{"formula": "SrCa3Rh", "sg": "R-3m", "xc": "r²SCAN", "lattice parameter a [Å]": 7.998, "c-axis lattice parameter [Å]": 9.780}